With PBEsol ΔSCF on r2SCAN+rVV10 geometries, we obtain for a surface Rh atom (bonded to 9 Rh, and to Cl and Al of the adsorbate; 0.1 Å above the adsorbate-free surface's top heavy atom) beside reacted AlMe2Cl (split into CH3AlCl (on Rh) and CH3 (on Rh)) on pristine rhodium (111) substrate (1.01 nm⁻² coverage) (remark: its lab check passed, but had no case like this; other products may be lower) a Rh 3d5/2 BE (vs. E_F, one-point calibration to experiment) of 306.99 eV and a Rh 3d5/2 relative binding energy (substrate line set to zero) of -0.23 eV.